At the r²SCAN+rVV10 with HSE06 band edges level, a Bi-site vacancy (V_{Bi}) in bismuth telluride iodide (space group P21/m) (host decomposition products as atomic reservoirs) shows a defect formation energy at mid-gap of 1.87 eV.
According to r²SCAN with HSE06 band edges, O on N's site in La2NBr2F (space group Ibam) (in the growth that favours it most) (remark: further charges may be stable) has a defect formation energy at mid-gap of -1.43 eV.
At the r²SCAN with HSE06 band edges level, a Li atom occupying a Sr lattice site (Li_{Sr}) in ScCuSrSe3 (space group P21/m) (at the allowed chemical potentials that minimize its formation energy) shows a defect formation energy at mid-gap of 0.11 eV.
According to r²SCAN with HSE06 band edges, a Si antisite on the N site (Si_{N}) in chalcopyrite beryllium silicon nitride (space group I-42d) (at the allowed chemical potentials that minimize its formation energy) has a defect formation energy at mid-gap of 6.72 eV.
According to r²SCAN+rVV10 with HSE06 band edges, a Zr atom occupying a La lattice site (Zr_{La}) in LaPS4 (space group I41/acd) (Wyck. 8a, frac. coords. 0 0.25 0.38, most defect-favoring growth limit) has a defect formation energy at mid-gap of 0.89 eV.
At the r²SCAN with HSE06 band edges level, interstitial H in MgZn7Se8 (space group F-43m) (in the growth that favours it most) shows a defect formation energy at mid-gap of 1.97 eV.
At the r²SCAN with HSE06 band edges level, a N atom occupying a Si lattice site (N_{Si}) in calcium magnesium silicide (space group Pnma) (at the allowed chemical potentials that minimize its formation energy) shows a defect formation energy at mid-gap of 1.80 eV.
According to r²SCAN with HSE06 band edges, interstitial Mg (Mg_{i}) in magnesium selenite (space group Pnma) (at the allowed chemical potentials that minimize its formation energy) (remark: further charges may be stable) has a defect formation energy at mid-gap of 6.20 eV.
According to r²SCAN+rVV10 with HSE06 band edges, a Se antisite on the As site (Se_{As}) in arsenic(III) selenide (space group C2/m) (4i site at (0.12, 0, 0.43), under the growth conditions most favorable for the defect) has a defect formation energy at mid-gap of 0.76 eV.
At the r²SCAN with HSE06 band edges level, interstitial Ca (Ca_{i}) in calcium dihydrogen diphosphate (space group C2/c) (at the allowed chemical potentials that minimize its formation energy) (remark: further charges may be stable) shows a defect formation energy at mid-gap of 4.01 eV.
At the r²SCAN with HSE06 band edges level, interstitial Na (Na_{i}) in MgNa6S4 (space group P63mc) (at the allowed chemical potentials that minimize its formation energy) shows a defect formation energy at mid-gap of -0.51 eV.
According to r²SCAN with HSE06 band edges, the H interstitial (H_{i}) in yttrium orthoscandate (space group P63cm) (at the allowed chemical potentials that minimize its formation energy) (remark: further charges may be stable) has a defect formation energy at mid-gap of 0.73 eV.